Computed values

diamond-cubic Ge, substitutional copper (Cu_Ge), most favourable atomic arrangement for each defect charge by hybrid DFT (HSE06) (remark: the spin is unsure) → formation energy change ΔE_form of the defect in charge state 0 for a -1.5% hydrostatic change in cell volume -19 meV, formation energy change ΔE_form of the defect in charge state 0 for a +1.5% hydrostatic change in cell volume 15 meV, E_form(ε = -1%) − E_form(ε = 0), uniaxial σ ∥ [110], q = 0, lowest-energy orientation -11 meV, E_form(ε = +1%) − E_form(ε = 0), uniaxial σ ∥ [110], q = 0, lowest-energy orientation 3 meV
α-quartz GeO2 [P3121], B on Ge's site, in its lowest form at each charge by hybrid DFT (HSE06) (remark: not checked against measurements) → change in defect formation energy at -1.5% volumetric strain under hydrostatic deformation, charge state -1, Fermi level at the VBM -70 meV, change in defect formation energy at +1.5% volumetric strain under hydrostatic deformation, charge state -1, Fermi level at the VBM 69 meV, strain-induced shift in formation energy under -2% in-plane biaxial strain on (001), q = -1, E_F = E_VBM -121 meV, strain-induced shift in formation energy under +2% in-plane biaxial strain on (001), q = -1, E_F = E_VBM 96 meV, change in defect formation energy at -1% strain under uniaxial stress along [100] for charge state -1, most favorable orientation, Fermi level at the VBM -28 meV, change in defect formation energy at +1% strain under uniaxial stress along [100] for charge state -1, most favorable orientation, Fermi level at the VBM -2 meV
ZB GaAs, carbon–vacancy defect pair (C_As–Vac_As), most favourable atomic arrangement for each defect charge by hybrid DFT (HSE06) → change in defect formation energy at -1.5% volumetric strain under hydrostatic deformation, charge state +2, Fermi level at the VBM -42 meV, change in defect formation energy at +1.5% volumetric strain under hydrostatic deformation, charge state +2, Fermi level at the VBM 32 meV, strain-induced change in formation energy of the defect in charge state +2 with the Fermi level at the valence band maximum, most favourable orientation, (001) biaxial strain of -2% 20 meV, strain-induced change in formation energy of the defect in charge state +2 with the Fermi level at the valence band maximum, most favourable orientation, (001) biaxial strain of +2% 229 meV, change in defect formation energy at -1% strain under uniaxial stress along [110] for charge state +2, most favorable orientation, Fermi level at the VBM 88 meV, change in defect formation energy at +1% strain under uniaxial stress along [110] for charge state +2, most favorable orientation, Fermi level at the VBM 41 meV
diamond cubic Si [Fd-3m], interstitial Li next to interstitial O, in its lowest form at each charge by hybrid DFT (HSE06) → change in defect formation energy at -1.5% volumetric strain under hydrostatic deformation, charge state +1, Fermi level at the VBM 164 meV, change in defect formation energy at +1.5% volumetric strain under hydrostatic deformation, charge state +1, Fermi level at the VBM -158 meV, strain-induced change in formation energy of the defect in charge state +1 with the Fermi level at the valence band maximum, most favourable orientation, (001) biaxial strain of -2% 372 meV, strain-induced change in formation energy of the defect in charge state +1 with the Fermi level at the valence band maximum, most favourable orientation, (001) biaxial strain of +2% -96 meV, change in defect formation energy at -1% strain under uniaxial stress along [110] for charge state +1, most favorable orientation, Fermi level at the VBM 86 meV, change in defect formation energy at +1% strain under uniaxial stress along [110] for charge state +1, most favorable orientation, Fermi level at the VBM -73 meV
monoclinic HfZrO4 [Pc, #7], fluorine–nitrogen defect pair (F_O–N_O), ordered alloy, lowest-energy configuration for each charge state by hybrid DFT (HSE06) (remark: not checked against measurements) → formation energy change ΔE_form of the defect in charge state 0 for a -1.5% hydrostatic change in cell volume 46 meV, formation energy change ΔE_form of the defect in charge state 0 for a +1.5% hydrostatic change in cell volume -42 meV, change in defect formation energy at -2% biaxial strain in the (001) plane for charge state 0 57 meV, change in defect formation energy at +2% biaxial strain in the (001) plane for charge state 0 -37 meV, change in defect formation energy at -1% strain under uniaxial stress along [100], charge state 0 0 meV, change in defect formation energy at +1% strain under uniaxial stress along [100], charge state 0 3 meV
2H-AlN, platinum incorporated on the aluminum sublattice (Pt_Al), most favourable atomic arrangement for each defect charge by hybrid DFT (HSE06) (remark: not checked against measurements) → change in defect formation energy at -1.5% volumetric strain under hydrostatic deformation, charge state +1, Fermi level at the VBM 109 meV, change in defect formation energy at +1.5% volumetric strain under hydrostatic deformation, charge state +1, Fermi level at the VBM -106 meV, strain-induced shift in formation energy under -2% in-plane biaxial strain on (001), q = +1, E_F = E_VBM 257 meV, strain-induced shift in formation energy under +2% in-plane biaxial strain on (001), q = +1, E_F = E_VBM -268 meV, change in defect formation energy at -1% strain under uniaxial stress along [100] for charge state +1, most favorable orientation, Fermi level at the VBM 41 meV, change in defect formation energy at +1% strain under uniaxial stress along [100] for charge state +1, most favorable orientation, Fermi level at the VBM -47 meV
monoclinic ZrO2 [P21/c], Ir on Zr's site, in its lowest form at each charge by hybrid DFT (HSE06) (remark: not checked against measurements) → change in defect formation energy at -1.5% volumetric strain under hydrostatic deformation, charge state -1, Fermi level at the VBM 10 meV, change in defect formation energy at +1.5% volumetric strain under hydrostatic deformation, charge state -1, Fermi level at the VBM 15 meV, strain-induced shift in formation energy under -2% in-plane biaxial strain on (001), q = -1, E_F = E_VBM -18 meV, strain-induced shift in formation energy under +2% in-plane biaxial strain on (001), q = -1, E_F = E_VBM 49 meV, formation energy change ΔE_form at the VBM for defect charge -1 (uniaxial stress ∥ [100], -1% strain) 44 meV, formation energy change ΔE_form at the VBM for defect charge -1 (uniaxial stress ∥ [100], +1% strain) -42 meV
rutile SnO2 [P42/mnm], F on O's site next to a vacancy of O, in its lowest form at each charge by hybrid DFT (HSE06) (remark: not checked against measurements) → change in defect formation energy at -1.5% volumetric strain under hydrostatic deformation, charge state +1, Fermi level at the VBM 49 meV, change in defect formation energy at +1.5% volumetric strain under hydrostatic deformation, charge state +1, Fermi level at the VBM -69 meV, strain-induced shift in formation energy under -2% in-plane biaxial strain on (001), q = +1, E_F = E_VBM 194 meV, strain-induced shift in formation energy under +2% in-plane biaxial strain on (001), q = +1, E_F = E_VBM -339 meV, change in defect formation energy at -1% strain under uniaxial stress along [100] for charge state +1, most favorable orientation, Fermi level at the VBM 24 meV, change in defect formation energy at +1% strain under uniaxial stress along [100] for charge state +1, most favorable orientation, Fermi level at the VBM -35 meV